Simulation summary

| formula | space group | case | method | remark | result | measured |
|---|---|---|---|---|---|---|
| Cd2SSe | R-3m | (11-20) surface, 7.8 Å film | PBE | - | VBM depth below vacuum 5.07 eV | - |
| AlGa3N2P2 | #35 | - | LDA | - | G_VRH 68.01 GPa; Hill-averaged Young's modulus 173.1 GPa; ν (Hill average) 0.273; HV (empirical estimate) 10.27 GPa; vL (polycrystal) 6.915 km/s; vt (polycrystal) 3.866 km/s | - |
| columbium (Nb) | - | (001) slab, ~10 Å thick | PW91 | - | near-Fermi-level density of states (DOS, window half-width ≈ 0.2 eV) 1.037 states/eV per atom | - |
| HfTi3 | #44 | (100) surface, thickness t = 4.5 Å | PBEsol | - | near-Fermi-level density of states (DOS, window half-width ≈ 0.2 eV) 1.750 states/eV per atom | - |
| Ta2TiC3 | Immm | (001) surface, 18.7 Å film | LDA | - | near-Fermi-level density of states (DOS, window half-width ≈ 0.2 eV) 0.340 states/eV per atom | - |
| PtPdGe2 | Pmn21 | (010) surface, 11.4 Å film | PBE | doubtful: it includes the strain energy of another functional's geometry | surface formation energy 1.26 J/m2 | - |
| MgSSe4Zn4 | #160 | boron dopant on a zinc site (site 2 of 4), site fraction 1/12 | PBEsol | - | length of lattice vector a 3.969 angstrom; unit cell dimension c 48.38 angstrom; doped-site bond distance d_avg, averaged over the 4 nearest neighbours 2.022 angstrom; volume change per atom -1.769 % | - |
| Bi2GeTe4 | #166 | bromine dopant on a tellurium site (6-fold site), site fraction 1/16 | rev-vdW-DF2 | - | theoretical largest Eg near the Fermi energy 0.367 eV; theoretical occupied-unoccupied gap 0.000 eV | undoped Bi2GeTe4 (R-3m): band gap = 0.18 eV |
| NbSSe | #164 | iron dopant on a niobium site, site fraction 1/8 | LDA | doubtful: it includes the strain energy of another functional's geometry | energy of substitution 1.78 eV | - |
| Hg2Na | #191 | (11-20) surface, thickness t = 10.3 Å | PBE | - | theoretical E_gap 0.00 eV | bulk Hg2Na (hexagonal, P6/mmm): band gap = 0 eV (a metal, no gap) |
| LiFe2ZnAs2 | Pmma | (110) surface, 5.8 Å film | rVV10 | doubtful | near-Fermi-level density of states (DOS, window half-width ≈ 0.2 eV) 0.942 states/eV per atom | - |
| Ca2H6Os | #225 | - | PBEsol | doubtful | hole conductivity effective mass (directional harmonic mean) 7.085 m_e | - |
| iron(III) oxyfluoride (FeOF) | #31 | neutral iron monovacancy, 24 atoms per supercell, pure elements as reference | PBEsol | - | defect formation energy 4.44 eV | - |
| NiAgAl2 | R-3m | (11-20) surface, 8.4 Å film | MACE-MPA-0 (machine-learned potential) | - | surface formation energy 1.08 J/m2 | - |
| BGe2V | #156 | - | LDA | doubtful: it includes the strain energy of another functional's geometry | E_form 0.35 eV/atom | - |
| sodium metagermanate (Na2GeO3) | #36 | - | PBE0@PBE | - | theoretical E_gap 5.62 eV | - |
| InN4Sc2Y | #119 | (100) surface, thickness t = 4.6 Å | revTPSS | - | VBM depth below vacuum 3.49 eV | - |
| O4Pb3Sn | #107 | copper dopant on a tin site, site fraction 1/4 | r2SCAN+rVV10 | - | net spin magnetisation per cell 1 Bohr magnetons; largest on-site spin moment 0.622 Bohr magnetons | - |
| C3Si5 | #215 | indium dopant on a silicon site (next to 4 Si), site fraction 1/20 | r2SCAN | - | energy of substitution 4.52 eV | - |
| GeSiC2 | P-4m2 | Sb substituting for Ge, 1 in 8 | r2SCAN | - | theoretical largest Eg near the Fermi energy 1.668 eV; theoretical occupied-unoccupied gap 0.000 eV | - |
| GeNi2Si | #11 | (001) surface, thickness t = 11.5 Å | LDA | - | theoretical E_gap 0.00 eV | - |
| Al2HfO6Pb | #164 | (11-20) surface, thickness t = 7.0 Å | LDA | - | VBM depth below vacuum 4.97 eV | - |
| costibite (cobalt sulfoantimonide) | - | iron dopant on a cobalt site, site fraction 1/8 | r2SCAN | doubtful | near-Fermi-level density of states (DOS, window half-width ≈ 0.4 eV) 0.194 states/eV per atom | - |
| HfTiSi2 | P21/m | (010) surface, 5.6 Å film | WC | - | work function Φ 3.81 eV | - |